DFT results

HSE predicts that a (11-20) film of RbRuF6 (about 8 Å thick, with Cl for the outermost F) has a computed band gap Eg of 2.5 eV.
HSE gives SrIrNiSb2 (P4/nmm) a computed band gap Eg of 0.0 eV.
HSE predicts that Ga3IrCa (100) (I4mm) (4.2 Å thick) has a computed band gap Eg of 0.0 eV.
HSE predicts that Cu6Au5Ni (Cmmm) has a computed band gap Eg of 0.0 eV.